Calculated properties

compound & space group & theory & minimum optical phonon frequency ω_min at the Γ point (imaginary modes negative) [cm-1] \\
\hline
Cs₂SrCaBr₆ & Fm3̄m, No. 225 & PET-MAD-S 1.6 (machine-learned potential) & -27.46 \\
SnCSi & Imm2 & PBEsol & 85.10 \\